DFT results

## perovskite KMgF3 (Pm-3m), (211) surface
r2SCAN meta-GGA results
surface formation energy: 0.9 J m-2

## defect chalcopyrite HgGa2Se4 (I-4), (103) surface
r2SCAN+rVV10 results
surface formation energy: 0.6 J m-2

## In2AlN3 (Cmc21), (310) surface
r2SCAN meta-GGA results
surface formation energy: 1.7 J m-2

## W4MoO12 (I4/mmm), (310) surface
r2SCAN meta-GGA results
surface formation energy: 1.0 J m-2

## Li2Sr3Sc2O5S2 (I4/mmm), (001) surface
r2SCAN meta-GGA results
surface formation energy: 1.0 J m-2

## (010) monoclinic TaNbO4 surface (P2_1)
r2SCAN meta-GGA results
surface formation energy: 1.4 J m-2

## (01-15) rhombohedral Li4Fe3GaO8 surface (R-3m)
r2SCAN meta-GGA results
remark: may be polar
surface formation energy: 1.1 J m-2

## (110) tetragonal TlGaTe2 surface (I4/mcm)
r2SCAN+rVV10 results
remark: may be polar
surface formation energy: 0.6 J m-2

## (001) tetragonal LaAg2GaGe surface (P4/nmm)
r2SCAN meta-GGA results
surface formation energy: 1.1 J m-2

## (0001) rhombohedral La3ScO6 surface (R-3)
r2SCAN meta-GGA results
remark: perhaps lowered by a distortion
surface formation energy: 1.0 J m-2

## L12 FePd3 (Pm-3m), (100) surface
r2SCAN meta-GGA results
surface formation energy: 1.9 J m-2

## (111) tetragonal Nb4FeP surface (P4/nbm)
r2SCAN meta-GGA results
surface formation energy: 2.6 J m-2